DFT results

orthorhombic Li2CrN2 [Pna21, No. 33]
functional: r²SCAN
largest local moment: 1.67 μB
magnetization: 0.47 T
absolute spin polarisation at the Fermi level: 100 %
energy advantage of parallel spin alignment over the best alternative arrangement: 53.6 meV per magnetic atom

monoclinic GeTa2O6 [C2/c, No. 15]
functional: GGA-PBE
cell volume per atom: 13.0 Å³/atom

tetragonal LuV2Ga4 [I4/mmm, No. 139]
functional: r²SCAN
shear modulus: 84.6 GPa
elastic modulus: 208 GPa

triclinic Ba2SrSi3O9 [P-1, No. 2]
functional: a learned potential, at 300 K with vibrations, on a structure that the potential relaxed and DFT didn't
MLIP atomic volume at room temperature with phonon contributions: 15.12 Å³/atom